{"formula": "the reaction cyclo[CCHCH(O)CH2CH2CH]* → cyclo[CCCH2CH2CH(O)CH]* + H* on W(110)", "xc": "non-spin-polarized r2SCAN+rVV10//rev-vdW-DF2 in VASP", "remark": "the same calculation in rev-vdW-DF2 missed its lab check; these minima needn't be the lowest", "forward activation energy from the local minimum immediately preceding the transition state [eV]": 0.288, "reverse barrier from the local minimum just after the transition state [eV]": 1.292}